DFT results

| formula | case | functional | remark | Zn 1s XPS binding energy shift (initial-state approximation) referenced to the mean of all Zn sites in the defect-free film [eV] | initial-state contribution to the Zn 1s binding energy shift, referenced to the same atom with no defect present [eV] |
|---|---|---|---|---|---|
| low-density a-InGaZnO4 model with ρ = 4.75 g·cm⁻³ | Zn atom (bonded to 4 O; 2.51 Å from the defect) at interstitial H (charge +1; as a hydroxyl; nearest metals Zn at 2.5 Å, In at 2.6 Å, Ga at 2.6 Å, Zn at 2.6 Å and Zn at 2.8 Å) | r2SCAN meta-GGA | not checked against measurements; a learned potential made the glass; includes a lasting rearrangement of the glass; without the cell's charged background, about 0.2 eV higher per unit of positive charge; with the core hole its sign may differ | 0.46 | 0.04 |